DFT results

HSE06 hybrid DFT run on BaVSi₂O₇(103) surface in No. 87, terminated by O over O, O and BaSiO, from the bulk band edges finished: VBM depth below vacuum = 7.45 eV
r²SCAN+rVV10 run on BaPd₂Se₄(201) surface in No. 11, terminated by Se (out of BaPdSe) over 3 Se, BaPd (out of BaPdSe) and 2 Pd, from the bulk band edges finished: VBM depth below vacuum = 5.10 eV
r2SCAN meta-GGA run on Sr3LaRhO6 in R-3c, (10-11) surface, ending in half a plane of Rh over O, from the bulk band edges finished: VBM depth below vacuum = 4.04 eV
r²SCAN+U run on MgAlCrO₄(110) surface in No. 74, terminated by a half layer of Mg over AlCrO₄, from the bulk band edges finished: VBM depth below vacuum = 5.40 eV
HSE06 hybrid DFT run on double perovskite NaBa₂ReO₆(110) surface, terminated by 2 O over NaBa₂ReO₂, from the bulk band edges finished: VBM depth below vacuum = 6.56 eV
r2SCAN meta-GGA run on AgMnSnS4 in Imma, (011) surface, ending in Ag over 3 S, from the bulk band edges finished: VBM depth below vacuum = 6.23 eV
HSE06 hybrid DFT run on melilite-type Y₂Be₂GeO₇(101) surface, terminated by BeO (out of BeO₂) over O (out of BeO₂) and YO, from the bulk band edges finished: VBM depth below vacuum = 8.21 eV
r2SCAN meta-GGA run on Yb2MgS4 in Fd-3m, (111) surface, ending in half a plane of Yb over Mg, from the bulk band edges finished: VBM depth below vacuum = 5.02 eV
r2SCAN meta-GGA run on Ba2SrBN3 in P4/mmm, (101) surface, ending in half a plane of Sr over Ba, from the bulk band edges (remark: The ionisation energy lies outside the usual range, so it may be wrong) finished: VBM depth below vacuum = 1.21 eV
r2SCAN meta-GGA run on ZrNb₃(PO₄)₆(10-14) surface in No. 146, terminated by 2 O over 2 P, from the bulk band edges finished: VBM depth below vacuum = 5.66 eV
r2SCAN meta-GGA run on Ag3Ga2AlSe6 in I-4, (105) surface, ending in GaSe over Se, GaSe, Ag, Se, Ag and GaSe, from the bulk band edges finished: VBM depth below vacuum = 5.76 eV
r²SCAN+rVV10 run on Ag₃TaTe₂Se₂(001) surface in No. 35, terminated by a half layer of Ag over 2 Se, from the bulk band edges finished: VBM depth below vacuum = 4.27 eV
r²SCAN+U run on Sr3CoRuO6 in C2/c, (100) surface, ending in O over Sr, from the bulk band edges finished: VBM depth below vacuum = 4.04 eV
r2SCAN meta-GGA run on α-Si3N4 in P31c, (11-20) surface, ending in half a plane of N over Si, from the bulk band edges finished: VBM depth below vacuum = 8.22 eV
HSE06 hybrid DFT run on CsFe₃(SeO₃)₂F₆(10-12) surface in No. 164, terminated by F over O, from the bulk band edges finished: VBM depth below vacuum = 8.63 eV
HSE06 hybrid DFT run on AlSiCN in P3m1, (11-20) surface, ending in AlSiCN over AlSiCN, from the bulk band edges finished: VBM depth below vacuum = 6.17 eV
r²SCAN+rVV10 run on C₁₂H₁₂BN₈Tl(100) surface in No. 2, terminated by Tl over H, from the bulk band edges finished: VBM depth below vacuum = 5.76 eV
HSE06 hybrid DFT run on RbGd2CuS4 in Cmcm, (001) surface, ending in half a plane of RbCuS over S, from the bulk band edges finished: VBM depth below vacuum = 5.06 eV
r²SCAN+rVV10 run on MgMnGa4Se8 in P-4, (102) surface, ending in MnGa2Se3 over Se, from the bulk band edges finished: VBM depth below vacuum = 6.30 eV
HSE06 hybrid DFT run on Ge₃As₂Te₆(0001) surface in No. 166, terminated by Te over As, from the bulk band edges finished: VBM depth below vacuum = 4.50 eV
r²SCAN+rVV10 run on BeCdSn₂As₄(001) surface in No. 121, terminated by a half layer of BeCd over 2 As, from the bulk band edges finished: VBM depth below vacuum = 5.30 eV
HSE06 hybrid DFT run on Ag2HgSiTe2Se2 in C2, (100) surface, ending in Ag over Te, from the bulk band edges finished: VBM depth below vacuum = 5.19 eV
r²SCAN+rVV10 run on GeAsP(001) surface in No. 4, terminated by As over P, from the bulk band edges finished: VBM depth below vacuum = 5.46 eV
r2SCAN meta-GGA run on AlSiP₃(100) surface in No. 62, terminated by 3 P over Al₂Si₂, from the bulk band edges finished: VBM depth below vacuum = 5.55 eV